Simulation summary

Within HSE06 on r2SCAN geometries, an O atom (bonded to 3 Ga; 3.54 Å from the defect) at interstitial H (charge -1; as a hydroxyl; nearest metals Ga at 2.4 Å, Zn at 2.7 Å, In at 2.7 Å, In at 2.9 Å and Ga at 2.9 Å) in amorphous InGaZnO4 of low density (4.75 g/cm³) (remark: such values missed their lab check; a learned potential made the glass; it may ionize in a larger cell; metals trap two of the electrons, and in HSE06 such forms are almost never as stable as charge +1) is found to have a nuclear quadrupole coupling constant C_Q of ¹⁷O of 5.72 MHz.